bilayer PbBr2 with CdI2-type layers in parallel AbC BcA registry, sites labeled bottom to top, uppercase for anions and lowercase for cations
functional: HSE06-D3(BJ) on r2SCAN+rVV10 geometries
remark: not checked against measurements; sensitive to the layer spacing, which this method didn't relax
energy relative to AbC AbC stacking: 1.95 meV per unit cell

amorphous Ga-Zn-O with Ga:Zn = 1:2, O atom (bonded to 2 Ga and 2 Zn; 3.36 Å from the defect) at an O vacancy (charge 0; the missing O was bonded to 2 Ga and 1 Zn; nearest metals Zn at 1.5 Å, Ga at 1.9 Å, Ga at 2.4 Å, Zn at 3.2 Å and Zn at 3.4 Å)
functional: LAK on r2SCAN geometries
remark: such values missed their lab check; a learned potential made the glass; the sign means little, as η is near 1
quadrupole coupling C_Q of ¹⁷O: 2.08 MHz